At the DFT-PBEsol level, monoclinic HfGe2Si3N8 [Pm, monoclinic] ((100) biaxial strain, ε = +1.6%) shows a lattice constant a of 7.803 Å, a lattice parameter b of 3.094 Å, a unit-cell parameter c of 7.960 Å, a crystal density of 5.055 g/cm3, a mean NN distance of 1.788 Å and a shortest Hf nearest-neighbour distance of 1.961 Å.